At the r2SCAN with a full core hole level, an O atom (neighbours Ga at 1.86 Å (which has 4 O), In at 2.09 Å (5 O), In at 2.14 Å (6 O)) in glassy InGaZnO4 (defect-free, melt-quenched sample 8, broadened by 1 eV, energy scale aligned to the experimental peak of ZnO) (remark: such values missed their lab check; a learned potential made the glass) shows an E_onset (O K-edge, σ = 0.25 Mb) of 531.57 eV, an O K-edge absorption centroid position in the 528–548 eV window of 538.60 eV, a photon energy of the 1st of 4 absorption maxima at the oxygen K edge of 533.2 eV, an energy of the 2nd of 4 maxima in the oxygen K-edge X-ray absorption spectrum of 538.0 eV, an energy of the 3rd of 4 absorption maxima at the oxygen K edge of 541.0 eV and a photon energy of the 4th of 4 absorption maxima at the oxygen K edge of 546.2 eV.